beta-Ga$_{2}$O$_{3}$, As$_\text{Ga}$ center, on the Ga site with 4 O neighbours at a mean 1.84 Å, net spin 0 μB at charge +2 and 1 μB at charge +1
functional: HISS
remark: one charge is never the lowest (negative U); the host also self-traps holes; such barriers missed their lab check, and real ones can be far lower
classical hole capture barrier at charge +1 from the configuration coordinate diagram: 0.68 eV

ordered Hf$_{0.5}$Zr$_{0.5}$O$_{2}$ (Pc, #7), N$_\text{i}$ center, net spin 1 μB at charge +4 and 0 μB at charge +3, in a metastable form at charge +3
functional: r²SCAN
remark: one charge is never the lowest (negative U); one charge would lose its carrier to a band; the host also self-traps holes; from an extrapolated curve; such barriers missed their lab check, and real ones can be far lower
classical hole capture barrier at charge +3 from the configuration coordinate diagram: 0.48 eV
Marcus barrier for hole capture in charge state +3: 0.48 eV

anatase TiO2 (I41/amd), Sc on Ti's site, net spin 0 μB at charge +1 and 1 μB at charge 0
functional: HSE06
remark: the same atoms are lower as another defect; the spin is unsure; may be a broken-symmetry spin state; the carrier's state changes on the way, so the curve is extrapolated; from an extrapolated curve; such barriers missed their lab check, and real ones can be far lower
electron capture barrier E$_{b}$ (classical, CCD, initial charge state q = +1): 0.41 eV
ΔE$_{b}$ for e⁻ capture (Marcus), initial charge state +1: 0.54 eV

low quartz (SiO$_{2}$), P$_\text{Si}$–P$_\text{Si}$ center, net spin 1 μB at charge -1 and 0 μB at charge -2, in a metastable form at charge -2
functional: HSE06
remark: one charge is never the lowest (negative U); it has rearranged away from the named sites; one vibration describes it poorly; such barriers missed their lab check, and real ones can be far lower
electron capture barrier E$_{b}$ (classical, CCD, initial charge state q = -1): 0.21 eV
ΔE$_{b}$ for e⁻ capture (Marcus), initial charge state -1: 0.11 eV
Marcus barrier for hole capture in charge state -2: 1.80 eV